Simulation summary

We ran r²SCAN on germanium (001) with a ScGa overlayer and found that its interface energy is -0.36 J m⁻².
We ran r²SCAN on silicon (111) with a platinum silicide overlayer, with interfacial C and found that its interface energy is 0.90 J m⁻².
When c-BN (001) with a zirconium disilicide overlayer is calculated with r²SCAN, the interface energy is 2.83 J m⁻².
We ran r²SCAN on β-Ga2O3 (100) with a VCoSi overlayer and found that its interface energy is 0.92 J m⁻².